Calculated properties

We ran DFT-PBEsol on Pb3Cd2S5 [No. 139] and found that its hole mass (harmonic mean over directions) is 0.214 m_e.